At the DFT (r2SCAN) level, HfSnGe$_{2}$Si$_{2}$N$_{8}$ (space group P1) shows a unit-cell parameter a of 5.827 Å, a lattice parameter b of 5.856 Å and a lattice parameter c of 6.052 Å.

According to DFT (PBEsol), Sc$_{3}$In$_{3}$Y$_{2}$N$_{8}$ (space group Pm) has a computed band gap E$_{g}$ of 0.83 eV.

At the DFT-LDA level, a (001)-oriented film of MgO (~8 Å thick, outermost O replaced by S) shows an ionization potential of 4.67 eV.

According to DFT (PBEsol), a (11$\bar{2}$0) slab of FeCoPt (space group P3m1) (t$_{film}$ = 6.6 Å) has a ⟨d$_{NN}$⟩ of 2.396 Å, a height difference between the highest and lowest nuclei in the film of 5.305 Å and a shortest interatomic contact of 2.277 Å.

According to DFT (r2SCAN), a neutral tungsten antisite on the germanium site in W$_{5}$Ge$_{3}$ (space group P6$_{3}$/mcm) (calculated in a cell of 32 atoms) has a D(E) averaged from about 0.4 eV below to about 0.4 eV above E$_{F}$ of 0.590 states/eV per atom.

At the DFT (PBE) level, Sc$_{3}$CuS$_{3}$Te$_{2}$ (space group P$\bar{6}$2m) shows a direction-averaged hole mass m$_{h}$ (harmonic mean) of 0.581 m0, a Hill-averaged shear modulus G$_{H}$ of 4.10 GPa, a Hill-averaged Young's modulus of 11.91 GPa, a C11 of 59.01 GPa, a C12 of 47.90 GPa and a C13 of 25.96 GPa.

At the DFT-LDA level, a (001) film of CaMoO4 (about 8 Å thick, with Se for the outermost O) shows an ionization potential of 5.93 eV.

According to SevenNet-0 (machine-learned potential), a zinc-for-indium substitution in InF$_{3}$ (space group R$\bar{3}$c) (sublattice concentration 1/8) has a substitution energy E$_{sub}$ of 3.26 eV.

According to PBE+D3(BJ), a 2D sheet of Al$_{2}$TeSe (space group R3m) (3L) (remark: doubtful) has an ionization potential of 4.89 eV.

According to LDA+SOC, ZrV2Si6 (space group C222) (remark: doubtful: it includes the strain energy of another functional's geometry) has an E$_{form}$ of -0.52 eV/atom.

According to r2SCAN+D3(BJ), Al substituting for Sn in SnF4 (space group I4/mmm) (1 in 5) has a unit-cell parameter a of 3.971 Å, a lattice parameter c of 7.886 Å, a ⟨d$_{NN}$⟩ (dopant site, 6-fold coordination) of 1.815 Å and a change in cell volume per atom of -3.272 %.

At the DFT (PBEsol) level, the (100) surface of TiNbO4 (space group Cmmm) (9.9 Å film) shows a D(E) averaged from about 0.2 eV below to about 0.2 eV above E$_{F}$ of 0.442 states/eV per atom.